Computed values

[PET-OMat-S (machine-learned potential)] magnesium mercury telluride (Mg₃HgTe₄) (P4̄3m, no. 215): enthalpy of mixing ΔH_mix from the F4̄3m end members MgTe and HgTe = 6.176 meV/atom